According to r2SCAN meta-GGA, an In atom (bonded to 6 O; to 5 O without the defect; 2.81 Å from the defect) at an O vacancy (charge 0; the missing O was bonded to 4 In; nearest metals In at 1.7 Å, In at 2.4 Å, In at 2.5 Å, In at 2.8 Å and Zn at 3.7 Å) in amorphous indium-zinc oxide (2:1 In:Zn) (remark: such values missed their lab check, which had only other elements; a learned potential made the glass; includes a lasting rearrangement of the glass) has a quadrupole coupling constant C_Q of ¹¹⁵In of 334 MHz and an asymmetry ηQ of the quadrupole coupling tensor of 0.68. According to r2SCAN meta-GGA, an In atom (bonded to 5 O; 3.50 Å from the defect) at interstitial H (charge +1; as a hydroxyl; nearest metals Zn at 2.3 Å, In at 2.4 Å, In at 2.6 Å, In at 2.7 Å and In at 3.5 Å) in amorphous In-Ga-Zn-O (In:Ga:Zn = 3:2:1) (remark: such values missed their lab check, which had only other elements; a learned potential made the glass) has a quadrupole coupling constant C_Q of ¹¹⁵In of -205 MHz and an asymmetry ηQ of the quadrupole coupling tensor of 0.85.